First-principles data

hexagonal K<sub>3</sub>AgF<sub>4</sub> (P6<sub>3</sub>/mmc, hexagonal)
functional: HSE06
computed energy band gap: 4.21 eV

monoclinic ordered Mg<sub>0.5</sub>Hg<sub>0.5</sub>Se<sub>0.25</sub>Te<sub>0.75</sub> (Cm, monoclinic)
functional: PBEsol
computed energy band gap: 0.00 eV